First-principles data

| crystal | symmetry | system | theory | result |
|---|---|---|---|---|
| AgGaBr2I2 | P1 | neutral Ag-on-I antisite (site 2 of 2), 30-atom cell, from the pure elements | PET-OMat-S+D3(BJ) (machine-learned potential) | E_form 2.05 eV |
| Ga3AlSb4 | Amm2 | - | MACE-MPA-0 (machine-learned potential) | cell volume per atom 29.8 Å3/atom |
| TaNbCAs | P-6m2 | Bi dopant on an As site (next to 6 Nb), 1-in-8 replacement | r2SCAN+rVV10 | substitution energy 2.50 eV |
| Sr2SnI6 | C2/m | 2D form, 2L | r2SCAN+D3(BJ) | cleavage energy 0.16 J/m^2 |
| Zr4GeSi | P4/mcc | (101) surface, 8.3 Å film | DFT-r2SCAN | electronic DOS in a window of about ±0.2 eV centered on the Fermi energy 0.751 states/eV per atom |
| MgLa3Al2 | P4/mmm | - | DFT-PBEsol | c33 53.67 GPa; c44 40.39 GPa; ν_VRH 0.283; longitudinal wave speed cL in a polycrystal 3.898 km/s; polycrystalline transverse sound velocity 2.146 km/s; Debye temperature ΘD from the average sound velocity 235.9 K |
| Ba3SnS4 | Pmm2 | - | DFT-r2SCAN | length of lattice vector a 4.441 Å; unit-cell parameter b 12.39 Å; unit-cell edge length c 4.566 Å |
| PtAgBi6 | R-3 | neutral Ag vacancy, 32-atom simulation cell, with respect to the elemental phases | DFT-PBEsol | E_form 0.48 eV |